Calculated properties

formula & theory & remark & log10 of the doping limit in cm⁻³ \\
\hline
10^20 cm⁻³ Ga-doped germanium grown at a temperature of 900 °C & r2SCAN & in holes, at the solubility limit & 20.94 \\